First-principles data

We ran r2SCAN+rVV10 on Pm-3m LaZn(110) on R3c Ag3AsSe3(11-20) and found that its smallest cross-interface atomic separation is 2.53 Å and its interfacial dipole energy is -1.25 eV.
When a film of Sb(0001) on PtO2(110) is calculated with r2SCAN+rVV10, the smallest cross-interface atomic separation is 2.01 Å and the interfacial dipole energy is -2.65 eV.
When a film of NdSb(100) on BPO4(100) is calculated with r2SCAN+rVV10, the smallest cross-interface atomic separation is 2.68 Å and the interfacial dipole energy is 0.79 eV.
We ran r2SCAN+rVV10 on a film of TaMoN(001) on ScNiSb(100) and found that its smallest cross-interface atomic separation is 1.84 Å and its interfacial dipole energy is -1.03 eV.
When a film of RuO2(110) on CaSc2O4(001) is calculated with r2SCAN+rVV10, the smallest cross-interface atomic separation is 2.04 Å and the interfacial dipole energy is 0.42 eV.
We ran r2SCAN+rVV10 on a film of TaNi3(010) on RbTbSe2(10-14) and found that its smallest cross-interface atomic separation is 2.33 Å and its interfacial dipole energy is 1.79 eV.
We ran r2SCAN+rVV10 on Im-3m Li(100) on F-43m AlP(100) and found that its smallest cross-interface atomic separation is 2.36 Å and its interfacial dipole energy is -1.09 eV.
We ran r2SCAN+rVV10 on a film of Na(100) on CuGaO2(01-12) and found that its smallest cross-interface atomic separation is 2.36 Å and its interfacial dipole energy is -1.02 eV.
We ran r2SCAN+rVV10 on Fd-3m LuRh2(110) on P-4m2 CdZnTe2(100) [zincblende (110)] and found that its smallest cross-interface atomic separation is 2.45 Å and its interfacial dipole energy is -0.14 eV.
When a film of ZrC(100) on Y2MoO6(110) is calculated with r2SCAN+rVV10, the smallest cross-interface atomic separation is 1.85 Å and the interfacial dipole energy is -2.06 eV.
When a film of V8N(100) on Ba2ZrO4(001) is calculated with r2SCAN+rVV10, the smallest cross-interface atomic separation is 1.87 Å and the interfacial dipole energy is 4.40 eV.
When a film of AcH2(111) on CaZn2As2(0001) is calculated with r2SCAN+rVV10, the smallest cross-interface atomic separation is 1.76 Å and the interfacial dipole energy is -1.62 eV.